First-principles data

DFT-PBEsol gives monoclinic Ca₂Ga₄Se₇S (space group Pm) a low-frequency dielectric constant of 12.8.

DFT (r2SCAN) gives tetragonal BeZn₃S₄ (space group P4̄m2) a low-frequency dielectric constant of 8.3.

DFT-PBEsol predicts that SrPdH6 (space group R-3m) (-0.75% uniaxial strain along [0001]) has a low-frequency dielectric constant of 14.0.

DFT-PBEsol predicts that ZnInAlS4 (space group I-4) (+3% biaxial strain in the (100) plane) has a low-frequency dielectric constant of 9.1.